First-principles data

r2SCAN gives Ga₂NP (Cm) a crystallographic density Dx of 4.962 g/cm³, a mean nearest-neighbour distance of 2.064 Å, a unit-cell edge length a of 18.22 Å, a cell parameter along the b axis of 3.514 Å, a lattice constant c of 5.784 Å and a lattice angle β of the conventional cell of 90.11 deg. r2SCAN gives ordered PtSi₀.₂₅Ge₀.₇₅ (Pm) ((100) plane strained biaxially by +2%, remaining dimensions unchanged) a DOS within ~0.2 eV of EF of 0.264 states/eV per atom, a strain-induced change in total energy of 13.29 meV per atom and a mean in-plane normal stress in the tension-positive convention of 6.351 GPa. HSE06 predicts that RbTlAg₂Te₂ (Pnnm) (P2/m ordered phase, 75% dissimilar pairs) has a crystallographic density Dx of 6.340 g/cm³ and a mean nearest-neighbour distance of 3.079 Å. r2SCAN predicts that PdCo₂Sn₄ (C2/m) ((100) plane strained biaxially by +1.6%, remaining dimensions unchanged) has a DOS within ~0.2 eV of EF of 0.618 states/eV per atom, a strain-induced change in total energy of 7.889 meV per atom and a mean in-plane normal stress in the tension-positive convention of 4.046 GPa. evGW0@PBEsol predicts that CuAgAs₂O₄ (P1) has a calculated lowest direct bandgap of 3.836 eV. PBEsol predicts that LaSc₃As₄S₄ (Pm) has a cell volume per atom of 19 Å3/atom. r2SCAN gives Y₂Pt₄ZnPb₃ (P4̄m2) a cell volume per atom of 22 Å3/atom. HSE06 predicts that ordered Sn₀.₂Ge₀.₈Se (Immm) (+2% axial strain in the [001] direction) has a calculated bandgap energy of 0.0 eV. HSE06 gives CdZrN₂ (I4₁/amd) a calculated bandgap energy of 1.6 eV. r2SCAN predicts that VAu₄ (C2/m) (+2% isotropic strain within the (100) plane) has a unit-cell edge length a of 9.167 Å, a cell parameter along the b axis of 4.071 Å, a lattice constant c of 6.354 Å, a crystallographic density Dx of 16.15 g/cm³, a mean nearest-neighbour distance of 2.839 Å and a d_min(V–first shell) of 2.869 Å. HSE06 predicts that TlNiF₃ (Pm3̄m) (cell parameters taken from TlPdF₃) has a Poisson's ratio from the Hill-averaged bulk and shear moduli of 0.267, a speed of sound (longitudinal, polycrystalline) of 3.335 km/s, a polycrystalline transverse sound velocity of 1.881 km/s and a ΘD (elastic) of 247.9 K. r²SCAN+D3(BJ) gives C₅H₅NS₃ (P1̄) a crystallographic density Dx of 1.696 g/cm³, a mean nearest-neighbour distance of 1.288 Å, a unit-cell edge length a of 3.843 Å, a cell parameter along the b axis of 6.427 Å, a lattice constant c of 14.43 Å and a mean distance between the S site and its first-shell neighbors of 1.587 Å.